Calculated properties

HSE run on AgMgInS3 (space group Cm) finished: calculated VBM–CBM gap = 1.77 eV
optB86b-vdW run on Ga2Al2PSb3 (space group Amm2) (remark: doubtful: it includes the strain energy of another functional's geometry) finished: formation enthalpy = -0.18 eV/atom
v2-sregTM run on Ir₂Ti₃Si₃ (space group P6̄2m) finished: calculated VBM–CBM gap = 0.00 eV
r²SCAN run on Hg₄SeTe₃ (space group P4̄m2) finished: formation enthalpy = -0.21 eV/atom
r²SCAN run on KYS2 (space group R-3m), -1% biaxial strain in the (11-20) plane finished: static dielectric constant ε_0 = 10.7
r²SCAN run on α-Sn (space group Fd-3m), +4.5% biaxial strain in the (001) plane finished: ρ_calc = 5.327 g/cc, mean nearest-neighbour (NN) spacing = 2.891 Å, shortest Sn nearest-neighbour distance = 2.891 Å, longest Sn–X distance (X = first-shell neighbor) = 2.891 Å, strain perpendicular to the (001) plane = -4.323 %; vs observed: unstrained Sn (grey, Fd-3m): density 5.76 g/cm³ (298 K)
BEEF-vdW run on RhIr₂V (space group P4/mmm), under biaxial strain of +1% in the (110) plane finished: lowest optical-branch frequency at the BZ center (negative for an imaginary mode) = 102.3 1/cm
r²SCAN run on HgBaNaSb (space group F4̄3m) finished: formation enthalpy = -0.80 eV/atom
PET-OMat-S+D3(BJ) (machine-learned potential) run on Zn₇HgS₆Te₂ (space group P3m1), under biaxial strain of +1% in the (0001) plane finished: directionally averaged lattice thermal conductivity κ_L at 300 K = 3.050 W/m-K, 300 K lattice thermal conductivity (LTC) transverse to the c axis = 3.817 W/m-K, κ_L,c(300 K) = 1.514 W/m-K, orientation-averaged phonon thermal conductivity at 300 K for isotopically pure material = 3.114 W/m-K
LDA run on CaBa₃Te₄ (space group Cmmm), under biaxial strain of -2% in the (001) plane finished: atomic volume = 37.1 Å3/atom
GGA-PBEsol run on GaZnYMg (space group F4̄3m), fixed MgYAuGa cell finished: lowest optical-branch frequency at the BZ center (negative for an imaginary mode) = 121.2 1/cm, λ_ep = 0.290, mean free path l_e of conduction electrons at 300 K = 12.36 nm
GFN1-xTB (tight binding) run on In₅P₂As₃ (space group I4̄m2) finished: Hill-averaged shear modulus G_H = 17.52 GPa, Young's modulus (Voigt–Reuss–Hill average) = 47.78 GPa, single-crystal elastic constant C11 = 86.17 GPa, single-crystal elastic constant C12 = 38.66 GPa, single-crystal elastic constant C13 = 50.35 GPa, single-crystal elastic constant C33 = 75.39 GPa
PET-MAD-S 1.6 (machine-learned potential) run on AlZn₂AgSeS₃ (space group Cm) finished: Hill-averaged shear modulus G_H = 24.42 GPa, Young's modulus (Voigt–Reuss–Hill average) = 65.26 GPa, highest Gamma-point phonon wavenumber of the calculated cell = 430.9 1/cm, energy of mixing ΔE_mix (reference states: AgZn₂AlSe₄ and AgZn₂AlS₄, both in space group I4̄2m) = 4.322 meV atom⁻¹, Poisson's ratio (Voigt–Reuss–Hill average) = 0.336, longitudinal wave speed c_L in a polycrystal = 4.785 km s⁻¹
PET-MAD-S 1.6 (machine-learned potential) run on Rh₃Ru (space group I4/mmm) finished: Hill-averaged shear modulus G_H = 158.4 GPa, Young's modulus (Voigt–Reuss–Hill average) = 393.6 GPa, single-crystal elastic constant C11 = 408.6 GPa, single-crystal elastic constant C12 = 173.9 GPa, single-crystal elastic constant C13 = 178.9 GPa, single-crystal elastic constant C33 = 410.9 GPa
GGA-PBEsol run on InAgCs₂Cl₆ double perovskite, fixed Cs₂AgBiCl₆ cell (remark: doubtful) finished: static dielectric constant ε_0 = 15.2
LDA run on H₃OCl (space group R3m) (remark: doubtful: it relaxed to a cell whose proportions differ from the given one's by over 8%; without LO-TO splitting) finished: highest-frequency Γ mode without LO–TO splitting = 2779 1/cm